DFT results

- Ru2TeO6 in P42/mnm, no. 136: r2SCAN largest local moment 0.61 μB, magnetization 0.00 T, spin polarization ratio at the Fermi energy (absolute value) 0.00 %, energy gain of the FM state over the most stable alternative spin configuration -33.3 meV per magnetic atom
- CaMnHf2Se6 in C2/m: r2SCAN largest local moment 4.39 μB, magnetization 0.00 T, energy gain of the FM state over the most stable alternative spin configuration -1 meV per magnetic atom
- Bi2IrO5 in Pc, no. 7: r²SCAN+rVV10 largest local moment 0.43 μB, magnetization 0.00 T, energy gain of the FM state over the most stable alternative spin configuration -2 meV per magnetic atom
- K5SiN3 in P21/m, no. 11: r2SCAN largest local moment 0.16 μB, magnetization 0.00 T, spin polarization ratio at the Fermi energy (absolute value) 0.00 %, energy gain of the FM state over the most stable alternative spin configuration -11 meV per magnetic atom